TlYOSe (Pmm2) (-0.8% biaxial strain in the (010) plane) was studied in PBE, where its orientationally averaged effective hole mass (harmonic average) equals 0.523 mₑ, its strain energy E$_s$ equals 0.745 meV atom⁻¹ and its average in-plane stress (tensile positive) equals -0.475 GPa.

MgZrTa2O8 (Cm) (+3% biaxial strain in the (001) plane, other dimensions held) was studied in PBE (remark: doubtful), where its orientationally averaged effective hole mass (harmonic average) equals 1.401 mₑ and its strain energy E$_s$ equals 22.00 meV atom⁻¹.

Ca3ZnO4 (R-3m) was studied in PBE, where its orientationally averaged effective hole mass (harmonic average) equals 0.962 mₑ, its modulus of rigidity (Hill average) equals 38.71 GPa, its isotropic Young's modulus in the Voigt–Reuss–Hill (VRH) scheme equals 104.5 GPa, its E − E(Imm2) equals -49.16 meV atom⁻¹ and its Voigt-Reuss-Hill Poisson ratio ν$_{VRH}$ equals 0.350.

Within LDA, AlGaScN$_3$ (P3m1) is found to have an orientationally averaged effective hole mass (harmonic average) of 0.680 mₑ.

Ba3SrTa2O9 (P63/mmc) (-2.4% biaxial strain in the (10-10) plane) was studied in optB88-vdW, where its orientationally averaged effective hole mass (harmonic average) equals 2.552 mₑ.

Li2AgAl3O6 (C2/m) (-2.4% biaxial strain in the (001) plane, other dimensions held) was studied in PBE (remark: doubtful), where its orientationally averaged effective hole mass (harmonic average) equals 4.553 mₑ.

Within r2SCAN, CdY$_2$S$_4$ thiospinel is found to have an orientationally averaged effective hole mass (harmonic average) of 0.567 mₑ.

Within rev-vdW-DF2, Ta2O5 (Pmmn) is found to have an orientationally averaged effective hole mass (harmonic average) of 2.180 mₑ.

Within r2SCAN, SnGe$_6$SeTe$_6$ (Cm) is found to have an orientationally averaged effective hole mass (harmonic average) of 0.178 mₑ.

Hf2Zr3O10 (I4/mmm) (-1.5% biaxial strain in the (001) plane) was studied in PBE, where its orientationally averaged effective hole mass (harmonic average) equals 0.743 mₑ, its strain energy E$_s$ equals 9.995 meV atom⁻¹ and its average in-plane stress (tensile positive) equals -9.471 GPa.

Al$_5$Sb$_3$As$_2$ (I$\bar{4}$m2) was studied in LAK, where its orientationally averaged effective hole mass (harmonic average) equals 0.241 mₑ.

HgZn2S3 (P3m1) (-0.5% biaxial strain in the (0001) plane) was studied in PBEsol, where its orientationally averaged effective hole mass (harmonic average) equals 0.291 mₑ, its strain energy E$_s$ equals 0.474 meV atom⁻¹ and its average in-plane stress (tensile positive) equals -0.593 GPa.

In$_2$Sc$_4$YN$_7$ (Cm) (+2.4% uniaxial strain along [010]) was studied in PBEsol, where its orientationally averaged effective hole mass (harmonic average) equals 0.453 mₑ, its strain energy E$_s$ equals 6.738 meV atom⁻¹ and its uniaxial stress (tension positive) equals 7.469 GPa.

GeSi$_5$N$_8$ (I$\bar{4}$) (-0.75% uniaxial strain along [110]) was studied in LDA (remark: doubtful), where its orientationally averaged effective hole mass (harmonic average) equals 1.259 mₑ.

Within LDA, ZrHf$_3$O$_8$ (P$\bar{4}$m2) (-1.2% biaxial strain in the (001) plane) is found to have an orientationally averaged effective hole mass (harmonic average) of 1.084 mₑ, a strain energy E$_s$ of 6.194 meV atom⁻¹ and an average in-plane stress (tensile positive) of -7.905 GPa.

Within PBE, ZnMgSi$_2$O$_6$ (Pmc2$_1$) is found to have an orientationally averaged effective hole mass (harmonic average) of 5.865 mₑ.